First-principles data

δ-Ni2Al3 [P-3m1] was studied in LDA (remark: doubtful: it includes the strain energy of another functional's geometry), where its heat of formation equals -0.6 eV/atom. As measured, Ni2Al3 (P-3m1) has a formation enthalpy of -282.4 kJ/mol, or -0.5854 eV/atom (hexagonal, 298 K).
Within PBE, the (110) surface plane of niobium (Nb) [Im-3m] (14.0 Å thick film) is found to have a surface energy per unit area of 2.1 J m⁻². In experiments on Nb (Im-3m), the mean surface energy is 2.1 J/m² (high temperature, printed temperature unit doubtful).